compound & symmetry & case & method & remark & specific surface energy [J/m2] \\
\hline
MgSiPAs & Cc & (010) surface, 8.3 Å film & SCAN & doubtful: it includes the strain energy of another functional's geometry & 0.85 \\
(010) Sc$_3$As$_2$S surface & Immm & thickness t = 10.7 Å & r2SCAN meta-GGA & - & 0.68 \\